## YCu2Al9 in I41/amd
r2SCAN meta-GGA results
interband ε2 (3 eV): 15
interband ε2 (5 eV): 4.9

## C16H14IN3O2 in P1
r2SCAN+rVV10 results
bulk modulus: 13 GPa

## RbNa2CrO4 in I-42m
r2SCAN+U results
nearest neighbours (Cr–O): 1.71 Å
nearest neighbours (Na–O): 2.31 Å
nearest neighbours (Rb–O): 2.89 Å

## Y2Ir6B in Fm-3m
r2SCAN meta-GGA results
wavelength (dip in reflectance): 540 nm
reflectance (dip in reflectance): 45 %

## TiVZn4 in P4/mmm
r2SCAN meta-GGA results
electrons per atom (filled shells, Ti 3d): 3.3
band centre from the Fermi level (filled shells, Ti 3d): -1.66 eV
electrons per atom (filled shells, V 3d): 4.2
band centre from the Fermi level (filled shells, V 3d): -1.56 eV
electrons per atom (filled shells, Zn 3d): 10
band centre from the Fermi level (filled shells, Zn 3d): -7.66 eV

## ZrIrZn in Cmcm
r2SCAN meta-GGA results
interband ε2 (0.5 eV): 29
interband ε2 (0.75 eV): 26
interband ε2 (1 eV): 23
interband ε2 (1.25 eV): 20
interband ε2 (1.5 eV): 16
interband ε2 (2 eV): 15

## PbCdGe2Cl8 in P-1
r2SCAN+rVV10 shifted to the HSE06 gap results
refractive index at 589 nm (at 33° from a): 2.05
refractive index at 589 nm (at 36° from c): 2.11
refractive index at 589 nm (at 46° from b): 2.13

## CsTlZnBr4 in P21/m
r2SCAN+rVV10 results
distance to the next valence band: 0.22 eV

## La2FeSi in R3m
r2SCAN+rVV10 results
largest spin moment within a sphere: 2.40 μB

## Pb2MnCl6 in P42/mnm
r2SCAN+U+rVV10 results
sizes of spin moments (with spin-orbit coupling, Mn): 4.49 μB

## KFeTi2O6 in C2/c
r2SCAN+U results
volume: 15 Å³/atom

## TiGaAl2 in P4/mmm
r2SCAN meta-GGA results
bulk modulus: 115 GPa